r2SCAN gives ScSn2NbO6 (scandium tin niobium oxide) [Amm2, no. 38] a crystal density of 5.575 g/cm³, a nearest-neighbor distance averaged over all atoms of 1.986 Å, an a-axis lattice constant of 7.957 Å, a unit-cell parameter b of 5.900 Å, a c of 5.980 Å and an average of the 3 shortest interatomic distances from the Sn site of 2.245 Å. r2SCAN+D3(BJ) predicts that NbP2 [C2/m] (-1% biaxial strain in the (001) plane) has an E_strained − E_unstrained of 3.216 meV/atom and a direction-averaged in-plane stress σ_ip (positive for tension) of -3.302 GPa.